At the ωB97M-V/SMD//B3LYP-D4 with no outer waters level, aqueous [LaF4(H2O)3]⁻ (distorted pentagonal bipyramidal, singlet) shows a lowest La–F Wiberg bond index of 0.41, a max. WBI(La–F) of 0.50, a minimum La–water Wiberg bond order of 0.14 and a highest Wiberg bond index (WBI) between La and a coordinated water molecule of 0.17.